First-principles data

Compound, Space group, Case, Functional, Result
CdZn9, "Amm2, #38", at 10 GPa, r2SCAN, d_max from Cd to its first coordination shell 2.851 angstrom; relative volume change -8.766 %
Ga4Al2N3P3, "P3m1, #156", -, SevenNet-l3i5 (machine-learned potential), "single-crystal elastic constant C44 45.07 GPa; Poisson's ratio (Hill) 0.315; theoretical Vickers hardness (Hv, empirical model) 6.097 GPa; polycrystalline longitudinal elastic wave velocity vl 6.042 km/s; S-wave velocity of the polycrystalline material 3.138 km/s; θD from elastic constants 416.8 K"
Li2Pt, "P6/mmm, #191", -, PBEsol, bulk modulus K 73 GPa
Fe5Pt3Ni4, "Pm, #6", "+2.4% biaxial strain in the (001) plane, other dimensions held", PBEsol, mean nearest-neighbor separation 2.560 angstrom; minimum first-shell coordination distance d_min of Fe 2.508 angstrom; d_max from Fe to its first coordination shell 2.746 angstrom